DFT results

r2SCAN+SOC run on (112̄0)-oriented CaSrBa₂ surface (space group #160), 8.3 Å film finished: work function φ = 2.40 eV
HISS run on (1 1 0)-oriented Zn₂IrTa surface (space group #216), 8.7 Å film finished: work function φ = 4.64 eV
HSEsol run on MgNi2In (space group P63/mmc), (10-10) surface, 7.4 Å film finished: work function φ = 4.42 eV
rev-vdW-DF2 run on (0 1 0)-oriented PtHfSi surface (space group #11), 5.8 Å film finished: work function φ = 4.71 eV
PBEsol run on Au2Sb (space group P63/mmc), (0001) surface, 12.8 Å film finished: work function φ = 4.76 eV
MS-PBEl run on Y3RuGa3Ge2 (space group P-62m), (10-10) surface, 17.9 Å film finished: work function φ = 2.97 eV
HSE06 run on (101̄0)-oriented AlAu₂Hf surface (space group #194), 7.6 Å film finished: work function φ = 4.31 eV
PBEsol run on (0001)-oriented Ni₃PtCo₂ surface (space group #166), 12.4 Å film finished: work function φ = 5.14 eV
HISS run on (1 1 0)-oriented CrNb₃ surface (space group #225), 9.0 Å film finished: work function φ = 4.55 eV
HSE06 run on (0 1 0)-oriented Zn₂Au₂Ti surface (space group #63), 8.6 Å film finished: work function φ = 4.29 eV
PBEsol run on (1 0 0)-oriented V₈N surface (space group #136), 17.2 Å film finished: work function φ = 4.76 eV
HSE06 run on Y3RhGa3Sn2 (space group P-62m), (10-10) surface, 18.6 Å film finished: work function φ = 3.53 eV
vdW-DF run on (112̄0)-oriented Ni₂BaGe surface (space group #166), 4.1 Å film (remark: doubtful) finished: work function φ = 2.43 eV
r2SCAN run on (1 0 0)-oriented Ti₂Te surface (space group #139), 8.7 Å film finished: work function φ = 3.61 eV
r2SCAN run on (1 1 0)-oriented CuNiSc surface (space group #107), 9.0 Å film finished: work function φ = 3.72 eV
mBEEF run on HfTiTa2Ge2 (space group I4mm), (100) surface, 3.8 Å film finished: work function φ = 3.95 eV
r2SCAN+rVV10 run on Ni3Te2Se4 (space group C2/m), (010) surface, 5.5 Å film finished: work function φ = 5.07 eV
HSE06 run on SrNi4P2, (001) film, about 9 Å thick (on the ordered crystal's own axes), with Ca for the outermost Sr finished: work function φ = 4.05 eV
WC run on MgAu8Al2 (space group C2/m), (001) surface, 12.4 Å film finished: work function φ = 4.59 eV
r2SCAN+rVV10 run on La4YSe5 (space group I4/mmm), (110) surface, 6.0 Å film finished: work function φ = 2.71 eV
PBEsol run on (0 1 0)-oriented In₅P₂Sb₃ surface (space group #71), 5.8 Å film (remark: doubtful) finished: work function φ = 4.84 eV
HISS run on SnPd₅Te₂ (space group #139), atomically thin sheet, 1 layer (remark: doubtful) finished: work function φ = 4.76 eV
rev-vdW-DF2 run on TaV3Te8 (space group R-3m), sheet, 1 layer finished: work function φ = 4.72 eV
r2SCAN run on HfYSb, (100)-cut slab, about 8 Å thick (on the ordered crystal's own axes) finished: work function φ = 3.77 eV